Calculated properties

transition-state theory on RPBE//r²SCAN+rVV10 run on Si0.5Ge0.5(100)-(2×1) with its dimer atoms each bearing one F, etch step F2(g) → F (on a further Si) + F (on its neighbour Ge and a further Si), with the surface's Ge-Si parted (the first reaction of F2 near the Ge-Ge back bond of (*Ge)2GeF2; once the site has reacted with 1 F2), 1.22 nm^2 surface supercell (remark: r2SCAN+rVV10 missed its lab check on barriers; another bond may react more easily; one random arrangement of the alloy; the saddle may be that of another motion) finished: log10 of the rate of crossing the barrier in s⁻¹ (from the gas at 1 Torr, per free site, 25 °C) = -1.9, log10 of the rate of crossing the barrier in s⁻¹ (from the gas at 1 Torr, per free site, 250 °C) = 0.4, log10 of the rate of crossing the barrier in s⁻¹ (from the gas at 1 Torr, per free site, 600 °C) = 1.8
harmonic transition-state theory on r²SCAN+rVV10//rev-vdW-DF2 run on CuO(Me-amd)* → Cu(Me-amd)* + O* on Cu(111), Me-amd: N,N'-dimethylacetamidinate (remark: the same calculation in rev-vdW-DF2 missed its lab check on barriers) finished: log10 of the forward rate constant in s⁻¹ (200 °C) = 3.8, log10 of the forward rate constant in s⁻¹ (300 °C) = 5.3, log10 of the forward rate constant in s⁻¹ (400 °C) = 6.4, log10 of the backward rate constant in s⁻¹ (300 °C, per site at unit coverages) = 10.7
transition-state theory with Eckart tunneling on ωB97M-V//ωB97X-D3(BJ) run on gas-phase reaction CoCp(CO) + Si(OH)(CH3)(OSiH3)2 → CoH(OSi(CH3)(OSiH3)2)Cp(CO), second reactant: a molecular model of a silanol beside a methyl; surface modeled: a low-k organosilicate (remark: not checked against measurements; needs a change of spin, so may be far slower) finished: log10 of the rate constant in cm³ molecule⁻¹ s⁻¹ (100 °C, singlet path, high-pressure limit) = -29.3, log10 of the rate constant in cm³ molecule⁻¹ s⁻¹ (200 °C, singlet path, high-pressure limit) = -26.9, log10 of the rate constant in cm³ molecule⁻¹ s⁻¹ (300 °C, singlet path, high-pressure limit) = -25.4, log10 of the rate constant in cm³ molecule⁻¹ s⁻¹ (400 °C, singlet path, high-pressure limit) = -24.2
ωB97M-V//ωB97X-D3(BJ) run on gas-phase reaction Si(SiCl3)Cl⁻ → SiCl + SiCl3⁻ (remark: not checked against measurements) finished: dissociation energy at 0 K = 1.83 eV
harmonic transition-state theory on optB88-vdW//rev-vdW-DF2 run on CCCC(ads) → 2 C2(ads) on Ru(0001) (remark: the same calculation in rev-vdW-DF2 missed its lab check on barriers; the barrier may be too low, as DFT didn't follow the whole path) finished: log10 of the forward rate constant in s⁻¹ (200 °C) = -0.7, log10 of the forward rate constant in s⁻¹ (300 °C) = 1.6, log10 of the forward rate constant in s⁻¹ (400 °C) = 3.3, log10 of the backward rate constant in s⁻¹ (300 °C, per site at unit coverages) = 0.4
DD-r²SCAN run on ferroelectric orthorhombic hafnium(IV) oxide, substitutional W impurity at the Hf site (W_Hf), global-minimum configuration found for each charge state (remark: the supercell may bias an open shell's anisotropy; not checked against measurements) finished: slope of the formation energy with tensile biaxial strain in the (001) plane (charge +1, Fermi level at the valence band top) = 90 meV/%, slope of the formation energy with tensile strain under uniaxial stress along [100] (charge +1, Fermi level at the valence band top) = 5 meV/%
HSE06 run on substitutional N at the O site in low-density amorphous InGaZnO4 (ρ = 5.53 g/cm³), E_F at CBM, vs. ½N2 and ½O2, original O-site coordination: 1 Ga (1.87 Å) + 3 In (2.11, 2.24, 2.42 Å) (remark: a learned potential made the glass; not checked against measurements, and a related check on crystals missed; one site in one model) finished: formation energy (charge -1) = 3.84 eV
HISS run on N on O's site in amorphous In-Ga-Zn oxide (In:Ga:Zn = 1:1:2), at an O site originally bonded to Zn at 1.92 Å, Zn at 1.95 Å, In at 2.11 Å, Fermi level at the conduction band minimum, against ½N2 and ½O2 (remark: a learned potential made the glass; not checked against measurements, and a related check on crystals missed; one site in one model) finished: formation energy (charge -1) = 3.79 eV
r²SCAN+rVV10//rev-vdW-DF2 run on HCN adsorbed on the Si/Ti-terminated Ti5Si3(0001) surface (remark: the same calculation in rev-vdW-DF2 missed its lab check on binding energies; run without spin, with rev-vdW-DF2's change with spin added; the program warned about an electronic state) finished: harmonic free energy of adsorption at 10 Pa (200 °C) = -3.14 eV, harmonic free energy of adsorption at 10 Pa (300 °C) = -2.87 eV, harmonic free energy of adsorption at 10 Pa (400 °C) = -2.61 eV
PBEsol run on Hf0.5Zr0.5O2:Ga (Pca2₁, 6.25% cation-site substitution, 1.56% of O sites vacant for charge balance), stress-free, Hf15Zr15Ga2O63 SQS supercell, one configuration (remark: not checked against measurements) finished: Hill bulk modulus = 200 GPa, Hill shear modulus = 91 GPa
PBE0-D3(BJ)/SMD//B3LYP-D4 run on ethylenediamine-assisted hydrolysis of the Si–C bond in the low-k organosilicate cluster model SiF3–CH3 in aqueous solution, extra explicit waters: 3, etchant: 1 M, mechanism: associative (remark: this method missed its lab check) finished: Gibbs energy barrier at 25 °C (largest rise from the reactants or any minimum reached first) = 137.6 kJ/mol, log10 of the Eyring rate per bond in s⁻¹ (25 °C, 1 mol/L of etchant) = -11.3
transition-state theory on rev-vdW-DF2//r²SCAN+rVV10 run on bare WC(0001), ending in W, tetrakis(dimethylamido)hafnium adsorbed, simulation cell cross-section 0.88 nm² (remark: not checked against measurements) finished: Arrhenius activation energy of molecular desorption (250 °C) = 3.58 eV, log10 of the rate constant of molecular desorption in s⁻¹ (150 °C) = -18.5, log10 of the rate constant of molecular desorption in s⁻¹ (250 °C) = -10.3, log10 of the rate constant of molecular desorption in s⁻¹ (350 °C) = -4.8, log10 of the rate constant of molecular desorption in s⁻¹ (450 °C) = -0.8